First-principles data

methylated amorphous SiO2 (a model of SiOCH), with 2.8 Si-CH3 and 1.4 OH per nm², carrying the product of O-H* + Mo(NtBu)2(NMe2)2 → O-Mo(NtBu)2(NMe2)* + HNMe2, H2 adsorbed, surface cell area 1.45 nm² by ωB97M-V//r2SCAN+rVV10 (remark: not checked against measurements; one patch of a glass that a learned potential made; the reference surface relaxed to a lower form; the slab may have a lower form) => adsorption energy for molecular (undissociated) adsorption, negative if favorable -0.09 eV